Simulation summary

DFT-PBEsol gives Heusler AlCo₂V (remark: without LO-TO splitting) a top zone-centre optical mode of 362 1/cm. DFT-PBEsol predicts that cubic SnWV₆ [Pm-3] (remark: without LO-TO splitting) has a top zone-centre optical mode of 292 1/cm. DFT-PBEsol predicts that tetragonal AlGa₂La₂As₅ [I-4m2] (in the In₂Ga₂AlAs₅ lattice) (remark: without LO-TO splitting) has a top zone-centre optical mode of 358 1/cm. PET-MAD-S 1.6 (machine-learned potential) gives hexagonal KIF₂ [P6₃/mmc] (+3% isotropic strain within the (10-10) plane) (remark: without LO-TO splitting) a top zone-centre optical mode of 470 1/cm. HISS predicts that rhombohedral InMg₃Ba₂ [R-3m] (remark: without LO-TO splitting) has a top zone-centre optical mode of 213 1/cm. MACE-MPA-0 (machine-learned potential) predicts that cubic InSc₃O [Pm-3m] (remark: without LO-TO splitting) has a top zone-centre optical mode of 362 1/cm. DFT-HSE06 predicts that cubic WGe [P2₁3] (remark: without LO-TO splitting) has a top zone-centre optical mode of 301 1/cm. PET-OMat-S (machine-learned potential) predicts that orthorhombic Al₃PtRu₂ [Cmmm] (remark: without LO-TO splitting) has a top zone-centre optical mode of 340 1/cm. PET-OMat-S (machine-learned potential) gives tetragonal Zn₂GeSiSb₄ [I-42m] (remark: without LO-TO splitting) a top zone-centre optical mode of 316 1/cm. rVV10 gives Zr3S4Se2 [C2/m] (on the lattice of Sn3S4Se2) (remark: without LO-TO splitting) a top zone-centre optical mode of 299 1/cm. DFT-PBEsol predicts that tetragonal Co₂CaSi₂ [I4/mmm] (under uniaxial strain of +2% in the [110] direction) (remark: without LO-TO splitting) has a top zone-centre optical mode of 395 1/cm. DFT-HSE06 predicts that cubic Cu₂ZrGe [Fm-3m] (remark: without LO-TO splitting) has a top zone-centre optical mode of 198 1/cm. DFT-PBEsol gives rhombohedral Al₄P₂AsSb [R3m] (under an applied pressure of 8 GPa) (remark: without LO-TO splitting) a top zone-centre optical mode of 471 1/cm. PET-MAD-S 1.6 (machine-learned potential) gives hexagonal InZnTi₄N₂ [P-6m2] (remark: without LO-TO splitting) a top zone-centre optical mode of 584 1/cm. PET-OMat-S (machine-learned potential) gives chalcopyrite cadmium tin arsenide (remark: without LO-TO splitting) a top zone-centre optical mode of 211 1/cm. MACE-MPA-0 (machine-learned potential) gives Hf2Co [I4/mcm] (remark: without LO-TO splitting) a top zone-centre optical mode of 197 1/cm. MACE-MPA-0 (machine-learned potential) predicts that tetragonal GaScY [P4/nmm] (remark: without LO-TO splitting) has a top zone-centre optical mode of 201 1/cm. DFT-HSE06 predicts that trigonal ZnCo₂Ge₂ [P-3m1] (remark: without LO-TO splitting) has a top zone-centre optical mode of 304 1/cm. DFT-r2SCAN predicts that LiNaAl2S4 [I-4] (on the lattice of LiAgAl2S4) (remark: without LO-TO splitting) has a top zone-centre optical mode of 460 1/cm. PET-OMAD-S (machine-learned potential) predicts that monoclinic GaCsSe₂ [C2] (remark: without LO-TO splitting) has a top zone-centre optical mode of 284 1/cm. DFT-r2SCAN gives AlBP2 [R3m] (+1% uniaxial strain along [0001]) (remark: without LO-TO splitting) a top zone-centre optical mode of 700 1/cm. DFT-HSE06 predicts that HfIrCu [Cmcm] (+1.6% biaxial strain in the (010) plane) (remark: without LO-TO splitting) has a top zone-centre optical mode of 217 1/cm. MACE-MPA-0 (machine-learned potential) predicts that tetragonal PtWTaTi [P4mm] (remark: without LO-TO splitting) has a top zone-centre optical mode of 251 1/cm. DFT-PBEsol gives cubic Rh₃RuSr₈ [Pm-3m] (remark: without LO-TO splitting) a top zone-centre optical mode of 149 1/cm. rVV10 gives trigonal Te₄As₃PI₄ [P3m1] (under uniaxial strain of +1.6% in the [1-100] direction) (remark: without LO-TO splitting) a top zone-centre optical mode of 237 1/cm. DFT (LDA) predicts that cubic HgAlSc₂ [Fm-3m] (remark: without LO-TO splitting) has a top zone-centre optical mode of 263 1/cm. DFT-PBEsol predicts that tetragonal PtRu [P4/mmm] (remark: without LO-TO splitting) has a top zone-centre optical mode of 212 1/cm. CHGNet 0.3.0+D3(BJ) (machine-learned potential) gives rhombohedral GaSF [R3m] (under an applied pressure of 4 GPa) (remark: without LO-TO splitting) a top zone-centre optical mode of 623 1/cm. PET-OMat-S (machine-learned potential) gives trigonal PbBe₂S₃ [P-3m1] (remark: without LO-TO splitting) a top zone-centre optical mode of 424 1/cm. SevenNet-0 (machine-learned potential) predicts that Sr2ScO4 [I4/mmm] (remark: without LO-TO splitting) has a top zone-centre optical mode of 498 1/cm. DFT-HSE06 predicts that monoclinic Cd₂Si₂PSb₃ [C2] (remark: without LO-TO splitting) has a top zone-centre optical mode of 442 1/cm. DFT-r2SCAN predicts that Sr2CdP2 [P3m1] (remark: without LO-TO splitting) has a top zone-centre optical mode of 236 1/cm.